First-principles data

According to SevenNet-0 (machine-learned potential), SrHfTe6 (space group No. 38) (remark: doubtful: it includes the strain energy of another functional's geometry) has a formation energy of -0.68 eV per atom.